crystal  symmetry  functional  result
cubic AlPdSc2  #225  r²SCAN  ΔE_f -0.65 eV/atom
CoC4N6  Pnnm  r²SCAN  ΔE_f 0.33 eV/atom
AgHgCl4  P21/c  r2SCAN+rVV10  energy above the ground-state hull 25 meV per atom; cohesive energy of the solid 2.21 eV/atom; ρ 4.91 g/cm^3; formation energy E_f calculated with spin–orbit coupling (SOC) -0.682 eV/atom
trigonal In2Mg2Se4S  #164  HSE06  computed band gap 1.67 eV